DFT results

* Pd8Te [I4/mmm]: r2SCAN+SOC density of states within about 0.2 eV of the Fermi level 0.971 states/eV per atom
* Ag4CaP2 [P42/mnm], neutral silver-on-calcium antisite, pure-element reservoirs, 28-atom supercell: OFR2 (remark: doubtful: it includes the strain energy of another functional's geometry) formation energy 3.8 eV
* AlB6N7 [C2], In substituting for B (site 3 of 3), 1 in 24: GGA-PBEsol (remark: doubtful: the cell isn't fully relaxed) substitution energy 7.1 eV
* PdPtFe2Si2 [P4mm], manganese incorporated on the iron sublattice, on 1 of 8 sublattice sites: GGA-PBEsol density of states within about 0.4 eV of the Fermi level 0.655 states/eV per atom, spin polarisation near the Fermi level -57.07 %, net spin moment of the cell 14.35 μB, largest spin moment on one atom 2.367 μB
* Y5ZrSb6 [C2/m]: rev-vdW-DF2 density of states within about 0.4 eV of the Fermi level 0.289 states/eV per atom
* AgCuAu2Sn2 [Immm]: r2SCAN meta-GGA volume 19 Å³/atom
* (010)-oriented MoW4Nb surface [Cmm2], 13.4 Å thick layer: GGA-PBEsol surface energy 3.3 J/m2
* Nb4WMo5 [P4/mmm]: HSE06 hybrid DFT (remark: doubtful: it includes the strain energy of another functional's geometry) formation energy -0.1 eV/atom
* MgYCu [C2/m], Cd substituting for Mg, 1 in 12: r2SCAN meta-GGA lattice constant a 10.33 Å, lattice constant b 3.961 Å, lattice constant c 7.522 Å, mean distance from the doped site to its 11 nearest neighbours 3.133 Å, change in volume per atom -0.456 %
* Al3Au7 [P63mc]: optPBE-vdW density of states within about 0.4 eV of the Fermi level 0.283 states/eV per atom
* Al9CuNiPt4 [Cm], neutral missing platinum atom (site 1 of 4), cell size N_atoms = 45: r2SCAN meta-GGA density of states within about 0.4 eV of the Fermi level 0.420 states/eV per atom
* Pd2MoGe3 [Pmc21], neutral molybdenum-on-germanium antisite (next to 2 Ge, 1 Mo and 5 Pd), pure-element reservoirs, 24-atom supercell: r2SCAN+SOC (remark: doubtful: it includes the strain energy of another functional's geometry) formation energy 2.7 eV